Simulation summary

At the r2SCAN+rVV10 level, the reaction O-H* + InMe3 → O-InMe2* + CH4 (first ligand exchange) on SiO2(101) surface (α-cristobalite) bearing 4.9 OH/nm² as single silanols (1.63 nm² slab cell) shows a new In-O bond length in the product of 2.12 Å.
According to r2SCAN+rVV10, the reaction InCp → In* + C5H5* (InCp = (cyclopentadienyl)indium) on OH-terminated amorphous Al2O3 (7.2 OH nm⁻²) (lateral cell area: 1.11 nm²) (remark: one patch of a glass that a learned potential made; other bonds change too; the slab has a lower form) has a newly formed In-O bond length in the product of 2.50 Å and a newly formed C-Al bond length in the product of 2.34 Å.
According to r2SCAN+rVV10, the reaction O-H* + InEt3 → O-InEt2* + C2H6 (first ligand exchange) on OH-terminated β-Ga2O3(010) with 5.8 terminal OH/nm² plus 5.8 bridging OH/nm² (1.37 nm² slab cell) has a new In-O bond length in the product of 2.32 Å.
According to r2SCAN+rVV10, the reaction O-H* + In(acac)3 → O-In(acac)2* + Hacac (first ligand exchange) on amorphous InGaZnO4 with 6.9 OH per nm² (1.16 nm² cell) (remark: one patch of a glass that a learned potential made) has a new In-O bond length in the product of 2.09 Å.